Computed values

Compound & System & Method & Remark & Result \\
\hline
freestanding (001)-oriented monoclinic ZrO$_{2}$ (P21/c) thin film with a thickness of 6 cation layers & 2×1 cell, bare, 1 Sr on Zr sites and 1 O vacancy per 54 Å² cell, dopants in the middle layers & r2SCAN+rVV10 & not checked against measurements; the doped film is only metastable & mean Δ bond vector, doped vs undoped, cation layer 1 from the surface, symmetrized over both faces 0.15 Å; mean Δ bond vector, doped vs undoped, cation layer 2 from the surface, symmetrized over both faces 0.29 Å; mean Δ bond vector, doped vs undoped, cation layer 3 from the surface, symmetrized over both faces 0.48 Å \\
freestanding (001)-oriented monoclinic HfO$_{2}$ (P21/c) thin film with a thickness of 6 cation layers & 2×1 cell, bare faces, 1 tantalum in place of hafnium and 1 nitrogen in place of oxygen per 53 Å² cell, dopants in the first cation layer from the surface & r2SCAN+rVV10 & not checked against measurements & average bond-vector distortion on doping, cation layer 1 counted from the dopant side 0.10 Å; average bond-vector distortion on doping, cation layer 2 counted from the dopant side 0.06 Å; average bond-vector distortion on doping, cation layer 3 counted from the dopant side 0.02 Å; average bond-vector distortion on doping, cation layer 4 counted from the dopant side 0.01 Å; average bond-vector distortion on doping, cation layer 5 counted from the dopant side 0.00 Å; average bond-vector distortion on doping, cation layer 6 counted from the dopant side 0.00 Å \\
freestanding ($\bar{1}$11)-oriented monoclinic Hf$_{0.5}$Zr$_{0.5}$O$_{2}$ (P21/c) thin film with a thickness of 6 cation layers & Hf and Zr in alternate planes, bare, doped with 1 Ta for Hf and 1 N for O per 44 Å² cell, dopants in the middle layers & r2SCAN+rVV10 & not checked against measurements & mean Δ bond vector, doped vs undoped, cation layer 1 from the surface, symmetrized over both faces 0.01 Å; mean Δ bond vector, doped vs undoped, cation layer 2 from the surface, symmetrized over both faces 0.03 Å; mean Δ bond vector, doped vs undoped, cation layer 3 from the surface, symmetrized over both faces 0.07 Å \\
freestanding (001)-oriented monoclinic Hf$_{0.5}$Zr$_{0.5}$O$_{2}$ (P21/c) thin film with a thickness of 6 cation layers & Hf and Zr alternating by plane, 2×1 in-plane cell, bare surfaces, substitutional Ga on Hf (2) and O vacancies (1) per 53 Å² cell, dopants in the outermost cation layer at the face with the lower undoped vacuum level & r2SCAN+rVV10 & not checked against measurements & mean change on doping in the bond vectors of cation layer 1, counted from the face with the higher vacuum level before doping 0.01 Å; mean change on doping in the bond vectors of cation layer 2, counted from the face with the higher vacuum level before doping 0.02 Å; mean change on doping in the bond vectors of cation layer 3, counted from the face with the higher vacuum level before doping 0.03 Å; mean change on doping in the bond vectors of cation layer 4, counted from the face with the higher vacuum level before doping 0.08 Å; mean change on doping in the bond vectors of cation layer 5, counted from the face with the higher vacuum level before doping 0.28 Å; mean change on doping in the bond vectors of cation layer 6, counted from the face with the higher vacuum level before doping 0.64 Å \\
freestanding (111)-oriented monoclinic HfO$_{2}$ (P21/c) thin film with a thickness of 6 cation layers & bare, doped with 2 N for O and 1 O vacancy per 49 Å² cell, dopants in the second cation layer & r2SCAN+rVV10 & not checked against measurements; includes a lasting rearrangement of the host; includes a move of the O vacancy to the surface & average bond-vector distortion on doping, cation layer 1 counted from the dopant side 0.67 Å; average bond-vector distortion on doping, cation layer 2 counted from the dopant side 0.24 Å; average bond-vector distortion on doping, cation layer 3 counted from the dopant side 0.06 Å; average bond-vector distortion on doping, cation layer 4 counted from the dopant side 0.02 Å; average bond-vector distortion on doping, cation layer 5 counted from the dopant side 0.01 Å; average bond-vector distortion on doping, cation layer 6 counted from the dopant side 0.01 Å \\
free-standing (101)-oriented anatase TiO$_{2}$ film (I41/amd, 6 cation layers thick) & bare 2×1 supercell of 39 Å² with 2 Gd substituting for Ti and 1 O vacancy, dopants in cation layer 2 from the surface & r2SCAN+rVV10 & not checked against measurements & average bond-vector distortion on doping, cation layer 1 counted from the dopant side 0.42 Å; average bond-vector distortion on doping, cation layer 2 counted from the dopant side 0.79 Å; average bond-vector distortion on doping, cation layer 3 counted from the dopant side 0.28 Å; average bond-vector distortion on doping, cation layer 4 counted from the dopant side 0.07 Å; average bond-vector distortion on doping, cation layer 5 counted from the dopant side 0.03 Å; average bond-vector distortion on doping, cation layer 6 counted from the dopant side 0.01 Å \\
free-standing wurtzite (P6_3mc) ZnO(0001) slab with 7 cation layers & 2×2 periodicity with 2 × (OH⁻ on the positive-polarization face + H⁺ on the negative-polarization face), Be_Zn doping of 1 per 36 Å² cell in the outermost cation layer at the positive-polarization face & r2SCAN+rVV10 & not checked against measurements & mean doping-induced bond-vector change in cation layer 1 from the positive polar face 0.42 Å; mean doping-induced bond-vector change in cation layer 2 from the positive polar face 0.12 Å; mean doping-induced bond-vector change in cation layer 3 from the positive polar face 0.03 Å; mean doping-induced bond-vector change in cation layer 4 from the positive polar face 0.01 Å; mean doping-induced bond-vector change in cation layer 5 from the positive polar face 0.00 Å; mean doping-induced bond-vector change in cation layer 6 from the positive polar face 0.00 Å \\
unsupported ultrathin film of rutile-phase TiO$_{2}$ (P42/mnm) consisting of 6 cation planes parallel to (110) & 2×1 cell, bare, 2 La on Ti sites and 1 O vacancy per 38 Å² cell, dopants in the outermost cation layer & r2SCAN+rVV10 & not checked against measurements & average bond-vector distortion on doping, cation layer 1 counted from the dopant side 1.31 Å; average bond-vector distortion on doping, cation layer 2 counted from the dopant side 0.27 Å; average bond-vector distortion on doping, cation layer 3 counted from the dopant side 0.07 Å; average bond-vector distortion on doping, cation layer 4 counted from the dopant side 0.03 Å; average bond-vector distortion on doping, cation layer 5 counted from the dopant side 0.02 Å; average bond-vector distortion on doping, cation layer 6 counted from the dopant side 0.01 Å \\
free-standing wurtzite (P6_3mc) ZnO(0001) slab with 7 cation layers & 2×2 cell, with 2 × (OH⁻ added on the positive face and H⁺ added on the negative face), doped with 1 In for Zn and 1 N for O per 36 Å² cell, dopants in the outermost cation layer at the polarization's positive face & r2SCAN+rVV10 & not checked against measurements & mean doping-induced bond-vector change in cation layer 1 from the positive polar face 0.30 Å; mean doping-induced bond-vector change in cation layer 2 from the positive polar face 0.07 Å; mean doping-induced bond-vector change in cation layer 3 from the positive polar face 0.02 Å; mean doping-induced bond-vector change in cation layer 4 from the positive polar face 0.01 Å; mean doping-induced bond-vector change in cation layer 5 from the positive polar face 0.01 Å; mean doping-induced bond-vector change in cation layer 6 from the positive polar face 0.00 Å \\
free-standing (101) slab of tetragonal (P42/nmc) HfO$_{2}$ with 6 cation layers & Miller indices on a 3.6 × 3.6 × 5.2 Å lattice, 2 H$_{2}$O on both surfaces, 2 Gd dopant(s) on Hf sites + 1 O vacancy per 45 Å², dopants in the central layers of the film & r2SCAN+rVV10 & not checked against measurements; the doped film is only metastable; sensitive to the arrangement of H & mean change on doping in the bond vectors of cation layer 1, counted from the face with the higher vacuum level before doping 0.05 Å; mean change on doping in the bond vectors of cation layer 2, counted from the face with the higher vacuum level before doping 0.11 Å; mean change on doping in the bond vectors of cation layer 3, counted from the face with the higher vacuum level before doping 0.24 Å; mean change on doping in the bond vectors of cation layer 4, counted from the face with the higher vacuum level before doping 0.50 Å; mean change on doping in the bond vectors of cation layer 5, counted from the face with the higher vacuum level before doping 0.42 Å; mean change on doping in the bond vectors of cation layer 6, counted from the face with the higher vacuum level before doping 0.17 Å \\
vacuum-separated HfO$_{2}$ (001) slab containing 6 cation planes and constructed from the antipolar orthorhombic structure (space group Pbca) & indexed with a = 10.0 Å, b = 5.2 Å, c = 5.0 Å, no adsorbates, La-doped in the first cation layer, 2 La on Hf sites and 1 O vacancy per 52 Å² cell & r2SCAN+rVV10 & not checked against measurements & average bond-vector distortion on doping, cation layer 1 counted from the dopant side 0.58 Å; average bond-vector distortion on doping, cation layer 2 counted from the dopant side 0.17 Å; average bond-vector distortion on doping, cation layer 3 counted from the dopant side 0.06 Å; average bond-vector distortion on doping, cation layer 4 counted from the dopant side 0.03 Å; average bond-vector distortion on doping, cation layer 5 counted from the dopant side 0.02 Å; average bond-vector distortion on doping, cation layer 6 counted from the dopant side 0.01 Å \\
unsupported (100) nanosheet comprising 6 cationic layers of orthorhombic Pca21-ZrO$_{2}$ & polar axis c, 1×2 cell, bare, doped with 2 N for O and 1 O vacancy per 51 Å² cell, dopants in the outermost cation layer & r2SCAN+rVV10 & not checked against measurements; the doped film is only metastable & average bond-vector distortion on doping, cation layer 1 counted from the dopant side 0.51 Å; average bond-vector distortion on doping, cation layer 2 counted from the dopant side 0.17 Å; average bond-vector distortion on doping, cation layer 3 counted from the dopant side 0.04 Å; average bond-vector distortion on doping, cation layer 4 counted from the dopant side 0.01 Å; average bond-vector distortion on doping, cation layer 5 counted from the dopant side 0.00 Å; average bond-vector distortion on doping, cation layer 6 counted from the dopant side 0.00 Å \\
free-standing (101) slab of tetragonal (P42/nmc) HfO$_{2}$ with 6 cation layers & indices based on a 3.6 × 3.6 × 5.2 Å unit cell, no adsorbates, 1 Ba_Hf + 1 V_O per 45 Å² cell, dopants at the slab center & r2SCAN+rVV10 & not checked against measurements; includes the doped film's leaving its phase & mean Δ bond vector, doped vs undoped, cation layer 1 from the surface, symmetrized over both faces 0.51 Å; mean Δ bond vector, doped vs undoped, cation layer 2 from the surface, symmetrized over both faces 0.54 Å; mean Δ bond vector, doped vs undoped, cation layer 3 from the surface, symmetrized over both faces 0.55 Å \\
free-standing (101) slab of tetragonal (P42/nmc) Hf$_{0.5}$Zr$_{0.5}$O$_{2}$ with 6 cation layers & indexed on a 3.6 × 3.6 × 5.2 Å cell, Hf and Zr in alternate planes, with 2 H2O taken up on each face, doped with 2 La for Hf and 1 O vacancy per 45 Å² cell, dopants in the second cation layer at the face with the higher vacuum level before doping & r2SCAN+rVV10 & not checked against measurements; sensitive to the arrangement of H & mean change on doping in the bond vectors of cation layer 1, counted from the face with the higher vacuum level before doping 0.50 Å; mean change on doping in the bond vectors of cation layer 2, counted from the face with the higher vacuum level before doping 0.48 Å; mean change on doping in the bond vectors of cation layer 3, counted from the face with the higher vacuum level before doping 0.44 Å; mean change on doping in the bond vectors of cation layer 4, counted from the face with the higher vacuum level before doping 0.09 Å; mean change on doping in the bond vectors of cation layer 5, counted from the face with the higher vacuum level before doping 0.03 Å; mean change on doping in the bond vectors of cation layer 6, counted from the face with the higher vacuum level before doping 0.03 Å \\
a free-standing (101) film of 6 cation layers cut from tetragonal (P42/nmc) Hf0.5Zr0.5O2 & indexed on a 3.6 × 3.6 × 5.2 Å cell, Hf and Zr in alternate planes, bare, doped with 1 N for O and 1 F for O per 45 Å² cell, dopants in the outermost cation layer & r2SCAN+rVV10 & not checked against measurements; the doped film is only metastable & average bond-vector distortion on doping, cation layer 1 counted from the dopant side 0.25 Å; average bond-vector distortion on doping, cation layer 2 counted from the dopant side 0.11 Å; average bond-vector distortion on doping, cation layer 3 counted from the dopant side 0.03 Å; average bond-vector distortion on doping, cation layer 4 counted from the dopant side 0.01 Å; average bond-vector distortion on doping, cation layer 5 counted from the dopant side 0.00 Å; average bond-vector distortion on doping, cation layer 6 counted from the dopant side 0.01 Å \\
free-standing wurtzite (P6_3mc) ZnO(0001) slab with 7 cation layers & 2×2 cell, with 2 × (OH⁻ added on the positive face and H⁺ added on the negative face), doped with 1 Ga for Zn and 1 N for O per 36 Å² cell, dopants in the outermost cation layer at the polarization's negative face & r2SCAN+rVV10 & not checked against measurements & mean doping-induced bond-vector change in cation layer 1 from the positive polar face 0.00 Å; mean doping-induced bond-vector change in cation layer 2 from the positive polar face 0.01 Å; mean doping-induced bond-vector change in cation layer 3 from the positive polar face 0.00 Å; mean doping-induced bond-vector change in cation layer 4 from the positive polar face 0.01 Å; mean doping-induced bond-vector change in cation layer 5 from the positive polar face 0.01 Å; mean doping-induced bond-vector change in cation layer 6 from the positive polar face 0.03 Å \\
unsupported (100) nanosheet comprising 6 cationic layers of orthorhombic Pca21-ZrO$_{2}$ & polar c direction, nothing adsorbed, each 51 Å² 1×2 cell with 1 O vacancy and 1 Mg in place of Zr, Mg in the second cation plane from the top & r2SCAN+rVV10 & not checked against measurements & average bond-vector distortion on doping, cation layer 1 counted from the dopant side 0.61 Å; average bond-vector distortion on doping, cation layer 2 counted from the dopant side 0.60 Å; average bond-vector distortion on doping, cation layer 3 counted from the dopant side 0.18 Å; average bond-vector distortion on doping, cation layer 4 counted from the dopant side 0.07 Å; average bond-vector distortion on doping, cation layer 5 counted from the dopant side 0.05 Å; average bond-vector distortion on doping, cation layer 6 counted from the dopant side 0.03 Å \\
unsupported (001) nanosheet comprising 6 cationic layers of orthorhombic Pca21-ZrO$_{2}$ & polar axis c, 1×2 cell, with 2 × (OH⁻ added on the positive face and H⁺ added on the negative face), doped with 1 La for Zr and 1 interstitial H per 53 Å² cell, dopants in the middle layers & r2SCAN+rVV10 & not checked against measurements & mean doping-induced bond-vector change in cation layer 1 from the positive polar face 0.01 Å; mean doping-induced bond-vector change in cation layer 2 from the positive polar face 0.02 Å; mean doping-induced bond-vector change in cation layer 3 from the positive polar face 0.08 Å; mean doping-induced bond-vector change in cation layer 4 from the positive polar face 0.29 Å; mean doping-induced bond-vector change in cation layer 5 from the positive polar face 0.55 Å; mean doping-induced bond-vector change in cation layer 6 from the positive polar face 0.60 Å \\
vacuum-separated ZrO$_{2}$ (001) slab containing 6 cation planes and constructed from the antipolar orthorhombic structure (space group Pbca) & indexed with a = 10.1 Å, b = 5.3 Å, c = 5.1 Å, no adsorbates, Y-doped in the first cation layer, 2 Y on Zr sites and 1 O vacancy per 53 Å² cell & r2SCAN+rVV10 & not checked against measurements; includes a lasting rearrangement of the host & average bond-vector distortion on doping, cation layer 1 counted from the dopant side 0.74 Å; average bond-vector distortion on doping, cation layer 2 counted from the dopant side 0.34 Å; average bond-vector distortion on doping, cation layer 3 counted from the dopant side 0.14 Å; average bond-vector distortion on doping, cation layer 4 counted from the dopant side 0.03 Å; average bond-vector distortion on doping, cation layer 5 counted from the dopant side 0.02 Å; average bond-vector distortion on doping, cation layer 6 counted from the dopant side 0.01 Å \\
freestanding ($\bar{1}$11)-oriented monoclinic HfO$_{2}$ (P21/c) thin film with a thickness of 6 cation layers & with 2 H2O taken up on each face, doped with 1 Ti for Hf per 44 Å² cell, dopants in the second cation layer & r2SCAN+rVV10 & not checked against measurements & average bond-vector distortion on doping, cation layer 1 counted from the dopant side 0.03 Å; average bond-vector distortion on doping, cation layer 2 counted from the dopant side 0.07 Å; average bond-vector distortion on doping, cation layer 3 counted from the dopant side 0.02 Å; average bond-vector distortion on doping, cation layer 4 counted from the dopant side 0.01 Å; average bond-vector distortion on doping, cation layer 5 counted from the dopant side 0.00 Å; average bond-vector distortion on doping, cation layer 6 counted from the dopant side 0.00 Å \\
unsupported (010) nanosheet comprising 6 cationic layers of orthorhombic Pca21-ZrO$_{2}$ & spontaneous polarization along c, 2×1 cell, bare surfaces, co-doped with 1 Al (on Zr) and 1 H (interstitial) per 54 Å², dopants in the outermost cation plane & r2SCAN+rVV10 & not checked against measurements & average bond-vector distortion on doping, cation layer 1 counted from the dopant side 0.27 Å; average bond-vector distortion on doping, cation layer 2 counted from the dopant side 0.14 Å; average bond-vector distortion on doping, cation layer 3 counted from the dopant side 0.05 Å; average bond-vector distortion on doping, cation layer 4 counted from the dopant side 0.01 Å; average bond-vector distortion on doping, cation layer 5 counted from the dopant side 0.00 Å; average bond-vector distortion on doping, cation layer 6 counted from the dopant side 0.00 Å \\
unsupported (100) nanosheet comprising 6 cationic layers of orthorhombic Pca21-Hf$_{0.5}$Zr$_{0.5}$O$_{2}$ & polar axis ∥ c, Hf–Zr alternating planes, 1×2 cell, bare, 2 Nd on Hf and 1 V_O per 51 Å² cell, dopants at the outermost cation layer of the lower-vacuum-level face (as found before doping) & r2SCAN+rVV10 & not checked against measurements; the doped film is only metastable & mean change on doping in the bond vectors of cation layer 1, counted from the face with the higher vacuum level before doping 0.02 Å; mean change on doping in the bond vectors of cation layer 2, counted from the face with the higher vacuum level before doping 0.03 Å; mean change on doping in the bond vectors of cation layer 3, counted from the face with the higher vacuum level before doping 0.05 Å; mean change on doping in the bond vectors of cation layer 4, counted from the face with the higher vacuum level before doping 0.17 Å; mean change on doping in the bond vectors of cation layer 5, counted from the face with the higher vacuum level before doping 0.42 Å; mean change on doping in the bond vectors of cation layer 6, counted from the face with the higher vacuum level before doping 0.99 Å \\
unsupported (111) nanosheet comprising 6 cationic layers of orthorhombic Pca21-Hf$_{0.5}$Zr$_{0.5}$O$_{2}$ & polar axis c, Hf and Zr in alternate planes, with 1 × (OH⁻ added on the positive face and H⁺ added on the negative face), doped with 1 Ti for Hf per 45 Å² cell, dopants in the outermost cation layer at the polarization's negative face & r2SCAN+rVV10 & not checked against measurements & mean doping-induced bond-vector change in cation layer 1 from the positive polar face 0.00 Å; mean doping-induced bond-vector change in cation layer 2 from the positive polar face 0.00 Å; mean doping-induced bond-vector change in cation layer 3 from the positive polar face 0.00 Å; mean doping-induced bond-vector change in cation layer 4 from the positive polar face 0.00 Å; mean doping-induced bond-vector change in cation layer 5 from the positive polar face 0.02 Å; mean doping-induced bond-vector change in cation layer 6 from the positive polar face 0.10 Å \\
free-standing (101) slab of tetragonal (P42/nmc) ZrO$_{2}$ with 6 cation layers & indexed on a 3.6 × 3.6 × 5.2 Å cell, with 2 H2O taken up on each face, doped with 1 Ti for Zr per 45 Å² cell, dopants in the outermost cation layer & r2SCAN+rVV10 & not checked against measurements & average bond-vector distortion on doping, cation layer 1 counted from the dopant side 0.32 Å; average bond-vector distortion on doping, cation layer 2 counted from the dopant side 0.08 Å; average bond-vector distortion on doping, cation layer 3 counted from the dopant side 0.02 Å; average bond-vector distortion on doping, cation layer 4 counted from the dopant side 0.01 Å; average bond-vector distortion on doping, cation layer 5 counted from the dopant side 0.00 Å; average bond-vector distortion on doping, cation layer 6 counted from the dopant side 0.00 Å \\
freestanding ($\bar{1}$11)-oriented monoclinic Hf$_{0.5}$Zr$_{0.5}$O$_{2}$ (P21/c) thin film with a thickness of 6 cation layers & Hf–Zr alternating planes, no adsorbates, 1 Be_Hf + 1 V_O / 44 Å², dopants in cation layer 2 counted from the surface & r2SCAN+rVV10 & not checked against measurements; includes a move of the O vacancy to the surface & average bond-vector distortion on doping, cation layer 1 counted from the dopant side 0.90 Å; average bond-vector distortion on doping, cation layer 2 counted from the dopant side 0.53 Å; average bond-vector distortion on doping, cation layer 3 counted from the dopant side 0.14 Å; average bond-vector distortion on doping, cation layer 4 counted from the dopant side 0.06 Å; average bond-vector distortion on doping, cation layer 5 counted from the dopant side 0.03 Å; average bond-vector distortion on doping, cation layer 6 counted from the dopant side 0.02 Å \\